DFT results

- monoclinic Mg2Nb2O7 in C2/m: DFT-HSE06 high-frequency relative permittivity 3.36, refraction index 1.83, birefringence 0.112, reflectance R (hν < Eg) 0.087, electronic polarisability 15.6 Å³ per formula unit
- orthorhombic Mg2GaPN4 in Pmn2_1: DFT-r2SCAN (remark: signs depend on the cell's orientation) optical-phonon contribution to the Pockels tensor element r13 0.67 pm/V, optical-phonon contribution to the Pockels tensor element r33 -0.89 pm/V, optical-phonon contribution to the Pockels tensor element r51 0.46 pm/V, optical-phonon contribution to the Pockels tensor element r23 0.61 pm/V, optical-phonon contribution to the Pockels tensor element r42 0.38 pm/V